Computed values

Calculations on K2InBiI6 (space group R3) with DFT-r2SCAN yield a static dielectric constant ε_0 of 19.

Calculations on BaNaSeF (space group P4/nmm) with DFT-PBEsol yield a static dielectric constant ε_0 of 11.

Calculations on MgTe (space group F-43m) (+0.5% biaxial strain in the (110) plane) with DFT-PBEsol yield a static dielectric constant ε_0 of 8. As measured, unstrained MgTe (β, wurtzite, P63mc) has a static permittivity of 6.1.

Calculations on caesium diuranate (space group C2/m) (+0.75% equibiaxial strain in (001)) with DFT-PBEsol yield a static dielectric constant ε_0 of 14.

Calculations on KNa4Br5 (space group Immm) with DFT-PBEsol yield a static dielectric constant ε_0 of 7.

With DFT-PBEsol, we obtain for Bi2UO6 (space group P-3m1) a static dielectric constant ε_0 of 41.

Calculations on hafnium(IV) silicate (space group F-43m) (under uniaxial strain of -1.2% in the [110] direction) with DFT-PBEsol yield a static dielectric constant ε_0 of 4. Measurements on unstrained HfSiO4 (amorphous) find a static permittivity of 11.

Calculations on dimagnesium titanate (space group P-3m1) with DFT-PBEsol yield a static dielectric constant ε_0 of 10. When Mg2TiO4 (Fd-3m) is measured, the static permittivity is 14 (ceramic).